{"formula": "Si(110), with one H on each top Si atom", "case": "etch step (*Si)(*SiH)Si(OH)2 + H2O(g) → (*Si)Si(OH)3 + *SiH2 (H2O breaking the Si-Si chain bond; once the site has reacted with 1 H2O), 1.25 nm² cell", "xc": "HSE06-D3(BJ)//r²SCAN+rVV10 with a ωB97M-V cluster correction", "remark": "r2SCAN+rVV10 missed its lab check on barriers", "reaction barrier measured from the adsorbed initial state [eV]": 1.80, "ΔETS vs. isolated reactants [eV]": 1.37, "backward activation energy Ea,b [eV]": 1.84}